When a La atom occupying a Th lattice site (La_Th) in tetragonal ThGeO₄ (I4₁/amd) (1 in 6) is calculated with PBE0, the calculated width of the largest electronic gap close to E_F is 5.405 eV, the calculated occupied-unoccupied gap is 0.000 eV, the total spin magnetic moment of the cell is 1 μB and the max. atomic spin moment m_s is 0.132 μB.
When the monoclinic SnGeO₄ (001) surface (P2/c) (10.1 Å film) is calculated with hybrid DFT (HSE06), the E_vac − E_CBM is 6.4 eV.